Crystal & Symmetry & Functional & Remark & E_f [eV atom⁻¹] \\
\hline
Hf2TiSe6 & Immm & GGA-PBEsol & doubtful: it includes the strain energy of another functional's geometry & -0.88 \\
monoclinic Ta4NbVC4 & No. 12 & WC & doubtful: it includes the strain energy of another functional's geometry & -0.62 \\